Calculated properties

monoclinic WAlAuO6 (space group C2/m); r²SCAN+rVV10; net magnetic moment μ: 0.00 μB/atom
Ag3VO4 (space group P213); DFT (r2SCAN); net magnetic moment μ: 0.00 μB/atom
monoclinic CoNi3MgO6 (space group C2); r²SCAN+U; ΔE_f: -1.42 eV/atom
tetragonal Mn3CrBa2P4 (space group P42/mcm); hybrid DFT (HSE06); calculated VBM–CBM gap: 0.00 eV
tetragonal NbCuO4 (space group I4/mcm); DFT (r2SCAN); ΔE_f: -1.87 eV/atom
Pd2Cu2H (space group Cmce); DFT (r2SCAN); crystal density: 10.20 g/cc; cohesive energy E_c: 3.76 eV/atom; D(E_F): 0.25 per eV per atom
Sr2NbMoO6 (space group I4/m); hybrid DFT (HSE06); ΔE_f: -2.74 eV/atom
MoNSeO7 (space group P-1); r²SCAN+rVV10; ΔE_f: -1.12 eV/atom